Computed values

diamond cubic Si in Fd-3m, Ti on Si's site, in its lowest form at each charge / r2SCAN / relaxation volume in charge state -1 with the Fermi level at the valence band maximum: 8.9 Å^3 / defect relaxation volume in charge state -1 at E_F = E_CBM: 11.7 Å^3 / lowest (most negative or least positive) strain derivative of the formation energy among defect orientations, (001) biaxial tension, charge state -1, Fermi level at the valence band maximum: -87 meV/% / (dE_f/dε_∥)_max over orientations, (001) biaxial strain, tension positive, q = -1, E_F = E_VBM: -30 meV/% / strain sensitivity of the defect formation energy under [110] uniaxial tensile stress, signed minimum over orientations (q = -1, Fermi level at VBM): -41 meV/% / maximum strain derivative of the defect formation energy over orientations, uniaxial tension along [110], charge state -1, Fermi level at the VBM: -14 meV/%
β-SiC, H_{i} defect, most favourable atomic arrangement for each defect charge / DD-r²SCAN (remark: not checked against measurements) / relaxation volume in charge state -1 with the Fermi level at the valence band maximum: 2.5 Å^3 / defect relaxation volume in charge state -1 at E_F = E_CBM: 2.8 Å^3 / dΔE_f/dε for (001) in-plane biaxial strain (positive in tension), q = -1, ε_F = 0 at the VBM: -49 meV/% / strain derivative of the defect formation energy under uniaxial tension along [110], charge state -1, Fermi level at the VBM: -26 meV/%